First-principles data

## Ca4YS5 (calcium yttrium sulfide) (No. 139)
r²SCAN results
Re(ε) at 633 nm: 2.4
ε_2 at 633 nm: 0.42

## Sc2ZrZnC (scandium zirconium zinc carbide) (No. 123)
r²SCAN results
electronic density of states at the Fermi level N(E_F): 0.42 per eV per atom

## MnNi3Zn2 (P4/mmm)
r²SCAN results
unscreened Drude plasma frequency ħω_p: 5.84 eV
smallest eigenvalue of the unscreened plasma frequency tensor: 5.70 eV
lowest-energy plasmon: 14.22 eV
LSPR quality factor −ε′/ε″ (λ = 633 nm): 0.38
fraction of incident sunlight absorbed by an opaque specimen: 39 %
visible light transmission (VLT) through a 10 nm film: 32 %

## C18H14Cl2CoN2 (No. 13)
r2SCAN+rVV10 shifted to the HSE06 gap results
index of refraction at 589 nm along a principal axis tilted 11° from a: 1.66
refractive index n_b at 589 nm: 1.97
refractive index at 16° from [001] at a wavelength of 589 nm: 2.01